DFT results

crystal  symmetry  system  method  remark  result
TiCo$_{3}$  No. 166  -  r2SCAN+rVV10  doubtful  electronic DOS in a window of about ±0.4 eV centered on the Fermi energy 0.739 states/eV per atom; spin polarization around the Fermi energy -89.82 %; highest spin magnetic moment among all atomic sites 1.279 μ_B
MoRu$_{2}$Si  No. 123  -  PBEsol  -  electronic DOS in a window of about ±0.4 eV centered on the Fermi energy 0.611 states/eV per atom
Pb$_{4}$S$_{3}$O$_{5}$  No. 1  -  PBEsol  -  electronic DOS in a window of about ±0.4 eV centered on the Fermi energy 0.368 states/eV per atom
TaNbN2  P31m  -  HSE06  doubtful  electronic DOS in a window of about ±0.4 eV centered on the Fermi energy 0.072 states/eV per atom
Mg$_{3}$La$_{3}$AlGa$_{2}$Si$_{3}$  No. 5  -  HSE06  -  electronic DOS in a window of about ±0.4 eV centered on the Fermi energy 0.304 states/eV per atom
Ca$_{2}$VO$_{4}$  No. 227  -  PBEsol  -  electronic DOS in a window of about ±0.4 eV centered on the Fermi energy 0.428 states/eV per atom; spin polarization around the Fermi energy 95.29 %; highest spin magnetic moment among all atomic sites 0.762 μ_B
WCo$_{3}$AlCu  No. 139  -  WC  -  electronic DOS in a window of about ±0.4 eV centered on the Fermi energy 0.981 states/eV per atom; spin polarization around the Fermi energy -22.93 %; highest spin magnetic moment among all atomic sites 0.667 μ_B
Ag$_{8}$B$_{3}$C  No. 221  -  r2SCAN+rVV10  -  electronic DOS in a window of about ±0.4 eV centered on the Fermi energy 0.428 states/eV per atom
ScInGeAl  No. 2  -  HSE06  -  electronic DOS in a window of about ±0.4 eV centered on the Fermi energy 0.329 states/eV per atom
YSc$_{3}$Ag$_{4}$  No. 229  -  revTPSS  -  electronic DOS in a window of about ±0.4 eV centered on the Fermi energy 0.936 states/eV per atom
SrAgAl$_{2}$Si  No. 44  -  PBEsol  doubtful: it relaxed to a cell whose proportions differ from the given one's by over 8%  electronic DOS in a window of about ±0.4 eV centered on the Fermi energy 0.228 states/eV per atom
Fe$_{2}$Pd$_{7}$  No. 69  -  PBEsol  -  electronic DOS in a window of about ±0.4 eV centered on the Fermi energy 0.852 states/eV per atom; spin polarization around the Fermi energy -38.60 %; polycrystalline shear modulus in the Voigt-Reuss-Hill approximation 69.62 GPa; Young's modulus (Voigt–Reuss–Hill average) 186.8 GPa; highest spin magnetic moment among all atomic sites 3.227 μ_B; Poisson's ratio from the Hill-averaged bulk and shear moduli 0.341
Cd$_{3}$HgSb$_{4}$AsP$_{3}$  No. 8  -  HSE06  -  electronic DOS in a window of about ±0.4 eV centered on the Fermi energy 0.337 states/eV per atom; enthalpy of mixing ΔH$_{mix}$ from the R3m end members Cd$_{3}$HgSb$_{4}$As$_{4}$ and Cd$_{3}$HgSb$_{4}$P$_{4}$ 2.752 meV/atom
HfZrTiTe$_{5}$S  No. 1  -  HSE06+D3(BJ)  -  electronic DOS in a window of about ±0.4 eV centered on the Fermi energy 0.226 states/eV per atom; enthalpy of mixing ΔH$_{mix}$ from the R3 end members HfZrTiS$_{6}$ and HfZrTiTe$_{6}$ 15.25 meV/atom
TlInS  P3m1  -  PBEsol  doubtful  electronic DOS in a window of about ±0.4 eV centered on the Fermi energy 0.268 states/eV per atom
La$_{4}$Pt$_{2}$Cu$_{3}$Ag$_{3}$  No. 42  -  r2SCAN+rVV10  -  electronic DOS in a window of about ±0.4 eV centered on the Fermi energy 0.618 states/eV per atom
CaNi$_{4}$O$_{8}$  No. 166  -1.5% strain applied along the [0001] axis  PBEsol+SOC  -  electronic DOS in a window of about ±0.4 eV centered on the Fermi energy 0.575 states/eV per atom; highest spin magnetic moment among all atomic sites 1.298 μ_B; maximum on-site orbital magnetic moment (absolute value) 0.099 μ_B
YZrZn$_{2}$  No. 123  -  PBEsol  -  electronic DOS in a window of about ±0.4 eV centered on the Fermi energy 0.782 states/eV per atom
Ag$_{2}$Cu$_{2}$BiSb  No. 115  -  r2SCAN  -  electronic DOS in a window of about ±0.4 eV centered on the Fermi energy 0.358 states/eV per atom; Γ-point frequency of the computational cell's topmost phonon branch 177.7 cm⁻¹; enthalpy of mixing ΔH$_{mix}$ from the F$\bar{4}$3m end members AgCuSb and AgCuBi -0.136 meV/atom
TiFePt$_{2}$  No. 69  -  HISS  -  electronic DOS in a window of about ±0.4 eV centered on the Fermi energy 0.290 states/eV per atom; spin polarization around the Fermi energy -6.13 %; highest spin magnetic moment among all atomic sites 3.490 μ_B
Ti$_{8}$CN  No. 225  -  BLYP  -  electronic DOS in a window of about ±0.4 eV centered on the Fermi energy 1.241 states/eV per atom
Ca$_{2}$ScAg$_{3}$  No. 123  -  PBEsol  -  electronic DOS in a window of about ±0.4 eV centered on the Fermi energy 0.719 states/eV per atom
La$_{4}$Au$_{2}$Zn$_{3}$Ag$_{3}$  No. 42  -  r2SCAN+D3(BJ)-ATM  -  electronic DOS in a window of about ±0.4 eV centered on the Fermi energy 0.684 states/eV per atom
ZrTiTa$_{2}$Mo$_{6}$  No. 38  -  SCAN+rVV10  -  electronic DOS in a window of about ±0.4 eV centered on the Fermi energy 0.825 states/eV per atom